Computed values

With OFR2, we obtain for HfMgB₄ in P6/mmm (m/n superlattice, m = 1, n = 1) an enthalpy of formation of -0.58 eV per atom.